{"compound": "FeCoPtNi", "space_group": "Pmmm, #47", "method": "DFT-PBEsol", "formation energy [eV/atom]": -0.1}
{"compound": "CdTe", "space_group": "P63mc, #186", "method": "MACE-MPA-0 (machine-learned potential)", "formation energy [eV/atom]": -0.5, "measured": "CdTe (F-43m): formation enthalpy -103 kJ/mol, or -0.533 eV/atom (298 K)"}
{"compound": "Na2CuNbO4", "space_group": "P-6m2, #187", "method": "DFT-PBEsol", "remark": "doubtful: it includes the strain energy of another functional's geometry", "formation energy [eV/atom]": -1.6}
{"compound": "HgPbSSe", "space_group": "Pmm2, #25", "method": "DFT-r2SCAN", "formation energy [eV/atom]": -0.3}
{"compound": "alpha-WC", "method": "DFT-r2SCAN", "remark": "doubtful: it includes the strain energy of another functional's geometry", "formation energy [eV/atom]": -0.2, "measured": "formation enthalpy -38.09 kJ/mol (298 K)"}
{"compound": "Ba2SrZr3O9", "space_group": "P-3m1, #164", "method": "WC", "remark": "doubtful: it includes the strain energy of another functional's geometry", "formation energy [eV/atom]": -3.5}
{"compound": "Sc3AlN4", "space_group": "R-3m", "method": "DFT-PBEsol", "formation energy [eV/atom]": -1.9}
{"compound": "MgGaSe2I", "space_group": "P2/m", "method": "DFT-PBE", "formation energy [eV/atom]": -0.6}
{"compound": "Be2TaVP2", "space_group": "P-6m2, #187", "method": "MACE-MPA-0 (machine-learned potential)", "remark": "doubtful: it relaxed to a cell whose proportions differ from the given one's by over 8%", "formation energy [eV/atom]": -0.3}
{"compound": "Sr3Ni6P2Sb4", "space_group": "Immm, #71", "method": "DFT-PBE", "formation energy [eV/atom]": -0.6}
{"compound": "cubic RbCdF3", "space_group": "Pm-3m", "method": "DFT-PBEsol", "formation energy [eV/atom]": -2.4}
{"compound": "Pb2TiHfO6", "space_group": "P4/mmm", "method": "DFT-PBEsol", "formation energy [eV/atom]": -2.5}